Computed values

Be2PtSe3 [P-4m2], temperature: 300 | Boltzmann equation in PET-MAD, on a structure that the potential relaxed and DFT didn't | mean lattice thermal conductivity at 300 K by the Boltzmann equation in a learned potential: 23.51 W/(m K) | lattice thermal conductivity in its best direction at 300 K by the Boltzmann equation in a learned potential: 31.36 W/(m K) | lattice thermal conductivity in its worst direction at 300 K by the Boltzmann equation in a learned potential: 7.81 W/(m K) | ratio of the best direction's lattice thermal conductivity to the worst's at 300 K by the Boltzmann equation in a learned potential: 4.02 | mean lattice thermal conductivity with one isotope of each element at 300 K by the Boltzmann equation in a learned potential: 28.18 W/(m K) | mean width of the phonons, as a share of their frequency, at 300 K by the Boltzmann equation in a learned potential: 0.3 %
LiNbO3-type magnesium metatitanate, temperature: 300 | Boltzmann equation in PET-MAD, on a structure that the potential relaxed and DFT didn't | mean lattice thermal conductivity at 300 K by the Boltzmann equation in a learned potential: 13.17 W/(m K) | lattice thermal conductivity in its best direction at 300 K by the Boltzmann equation in a learned potential: 13.61 W/(m K) | lattice thermal conductivity in its worst direction at 300 K by the Boltzmann equation in a learned potential: 12.29 W/(m K) | ratio of the best direction's lattice thermal conductivity to the worst's at 300 K by the Boltzmann equation in a learned potential: 1.11 | mean lattice thermal conductivity with one isotope of each element at 300 K by the Boltzmann equation in a learned potential: 13.34 W/(m K) | mean width of the phonons, as a share of their frequency, at 300 K by the Boltzmann equation in a learned potential: 1.3 %; vs experimental value: MgTiO3 (R-3): thermal conductivity = 6.7 W/(m K) (ceramic, 298 K, 1.7% porosity)